Calculated properties

Q: What does DFT-PBE give for AuCd-type MoPt?
A: The volume is 15.4 Å³ per atom.

Task: estimate the DFT-HSE06 result for Li2Ni2TeO6 [Cm].
Answer: volume 11.0 Å³ per atom